{"formula": "triclinic Cd3Hg3SeTe5", "sg": "P1", "xc": "r2SCAN meta-GGA", "cell parameter a [Å]": 4.614, "b-axis lattice constant [Å]": 7.949, "length of lattice vector c [Å]": 12.14}
{"formula": "BiNbO4", "sg": "P-1", "case": "In substituting for Bi (7-fold site), 1 in 4", "xc": "HSE06 hybrid DFT", "cell parameter a [Å]": 5.439, "b-axis lattice constant [Å]": 7.604, "length of lattice vector c [Å]": 7.829, "mean dopant-site bond length (CN = 7) [Å]": 2.364, "ΔV/V (per-atom volumes) [%]": -4.085}
{"formula": "tetragonal WPt12Cu3", "sg": "P4/mmm", "case": "Ni_Pt defect (site 5 of 5), 8.33% Ni substitution", "xc": "DFT (PBEsol)", "cell parameter a [Å]": 3.859, "length of lattice vector c [Å]": 15.21, "mean dopant-site bond length (CN = 12) [Å]": 2.667, "ΔV/V (per-atom volumes) [%]": -1.756}
{"formula": "Ti2Ir3Rh3", "sg": "P-6m2", "xc": "r2SCAN meta-GGA", "cell parameter a [Å]": 5.472, "length of lattice vector c [Å]": 4.369}
{"formula": "tetragonal Ba4ZnAl", "sg": "P4/mmm", "xc": "r2SCAN meta-GGA", "cell parameter a [Å]": 4.180, "length of lattice vector c [Å]": 15.44}
{"formula": "monoclinic Sc2V3O8", "sg": "C2/m", "xc": "r2SCAN meta-GGA", "cell parameter a [Å]": 10.59, "b-axis lattice constant [Å]": 5.739, "length of lattice vector c [Å]": 4.933}
{"formula": "tetragonal disilicon carbide (Si2C)", "sg": "I41/amd", "case": "N_C defect, 1 out of 10", "xc": "r2SCAN meta-GGA", "cell parameter a [Å]": 3.331, "length of lattice vector c [Å]": 14.17, "mean dopant-site bond length (CN = 4) [Å]": 1.952, "ΔV/V (per-atom volumes) [%]": 0.018}
{"formula": "orthorhombic SrRhIrGe2", "sg": "F222", "xc": "r2SCAN meta-GGA", "cell parameter a [Å]": 5.934, "b-axis lattice constant [Å]": 5.935, "length of lattice vector c [Å]": 10.85, "crystal density [g/cm³]": 9.183, "average nearest-neighbor distance [Å]": 2.623, "Rh–neighbour distance averaged over the 4 closest atoms [Å]": 2.455}